Computed values

HISS gives an extra hydrogen atom in an interstitial position near the boundary between Al2O3 (amorphous) and In2O3(001) (bixbyite) (on the a-Al2O3 side, 4.9 Å from interface 2, bonds: 1 O at charge +1, 2 Al at charge -1) (remark: one site in one model; shallow levels aren't counted) an equilibrium charge state at any Fermi energy within the band gap of bixbyite-phase In2O3 of 1 e.